DFT results

| Compound | Method | Remark | Electron barrier [eV] |
|---|---|---|---|
| a-Ti0.6Ga0.4O1.31N0.33 on 4H-SiC | r2SCAN with hybrid band edges | a learned potential made the glass; this method failed a lab check: barrier for electrons | -0.319 |
| Ru(0001)–scheelite-type PbWO4(101) interface | r2SCAN+rVV10 with HSE06 band edges | - | 1.66 |